Na2HgSnSe2S2 in C2 by SevenNet-0 (machine-learned potential) -> transverse speed of sound in a polycrystal 1.338 km/s, elastic Debye temperature 144.8 K
Co2PdPtNi8 intermetallic in C2/m by PET-OMat-S (machine-learned potential) -> transverse speed of sound in a polycrystal 2.931 km/s, elastic Debye temperature 429.5 K
Gd2AsO2 in I4/mmm by DFT (PBEsol) -> transverse speed of sound in a polycrystal 2.054 km/s, elastic Debye temperature 260.3 K
PbGe2Te3 in Cm by rev-vdW-DF2 -> transverse speed of sound in a polycrystal 1.669 km/s, elastic Debye temperature 174.1 K
La5ScIn2N2 in I4/mmm by HSE06 hybrid DFT -> transverse speed of sound in a polycrystal 2.755 km/s, elastic Debye temperature 308.8 K
lead niobium oxide PbNb2O6 in C2/m by DFT (PBEsol) -> transverse speed of sound in a polycrystal 2.670 km/s, elastic Debye temperature 362.6 K
Ba4Si3GeO12 in P1 by rigid-ion Morse (force field) -> transverse speed of sound in a polycrystal 2.117 km/s, elastic Debye temperature 274.3 K
Y2Ni4Si2AsP in Amm2 by PET-OMat-S (machine-learned potential) -> transverse speed of sound in a polycrystal 3.239 km/s, elastic Debye temperature 436.5 K
Sc6Si2Te3Se in C2 by PET-MAD-S 1.6 (machine-learned potential) -> transverse speed of sound in a polycrystal 3.104 km/s, elastic Debye temperature 358.2 K
Cs3Ga3SbAs2H3 in R3 by PET-MAD-S 1.6 (machine-learned potential) -> transverse speed of sound in a polycrystal 2.062 km/s, elastic Debye temperature 231.1 K
Na2Au2Ba2Te3Se in P1 by DFT (PBEsol) -> transverse speed of sound in a polycrystal 1.198 km/s, elastic Debye temperature 124.9 K
titanium gallium boride Ti3GaB in Cmcm by HSE06 hybrid DFT -> transverse speed of sound in a polycrystal 4.402 km/s, elastic Debye temperature 591.9 K